When β-Si3N4(0001) (6.0 NH2/nm², 6.0 NH/nm²) after uptake of 4.0 HCl/nm² (surface unit cell of 1.50 nm²) is calculated with r²SCAN+rVV10, the avg. Bader partial charge prior to modification, surface Si binding 1 added Cl is 3.22 e, the post-modification mean Bader charge of surface Si bound to 1 added Cl is 3.18 e, the initial mean bond distance to back-bonded N neighbours, intact bonds, for surface Si that takes up 1 added Cl is 1.723 angstrom and the post-modification average Si–N back-bond distance (unbroken bonds) at surface Si sites with 1 added Cl is 1.708 angstrom.
We ran r²SCAN+rVV10 on InP(110) (initially clean) + 6.1 HCl(ads) per nm² (surface unit cell of 1.47 nm²) (remark: a rebuilt layer, which a real surface needn't reach) and found that its avg. Bader partial charge prior to modification, surface In binding 1 added Cl is 0.90 e, its post-modification mean Bader charge of surface In bound to 1 added Cl is 1.15 e, its initial mean bond distance to back-bonded P neighbours, intact bonds, for surface In that takes up 1 added Cl is 2.533 angstrom and its post-modification average In–P back-bond distance (unbroken bonds) at surface In sites with 1 added Cl is 2.532 angstrom.
We ran r²SCAN+rVV10 on an otherwise bare amorphous InGaZnO4 slab carrying 12.0 adsorbed HF per nm² (surface unit cell of 1.16 nm²) (remark: a rebuilt layer, which a real surface needn't reach; one patch of a glass that a learned potential made) and found that its avg. Bader partial charge prior to modification, surface Ga binding 2 added F is 1.94 e, its post-modification mean Bader charge of surface Ga bound to 2 added F is 2.06 e, its initial mean bond distance to back-bonded O neighbours, intact bonds, for surface Ga that takes up 2 added F is 1.855 angstrom and its post-modification average Ga–O back-bond distance (unbroken bonds) at surface Ga sites with 2 added F is 1.898 angstrom.
When the Pt(111) surface carrying 30.0 adsorbed hydrogen atoms per nm², with no termination before adsorption (surface unit cell of 0.80 nm²) is calculated with r²SCAN+rVV10 (remark: a rebuilt layer, which a real surface needn't reach; r2SCAN+rVV10's magnetism here may be an artefact), the avg. Bader partial charge prior to modification, surface Pt binding 2 added H is -0.05 e, the post-modification mean Bader charge of surface Pt bound to 2 added H is 0.02 e, the average initial length of the Pt–Pt back bonds left unbroken by the modification, for surface Pt atoms that bond to 2 added H is 2.784 angstrom and the mean Pt–Pt back-bond length after modification, intact back bonds of surface Pt bonded to 2 added H is 2.761 angstrom.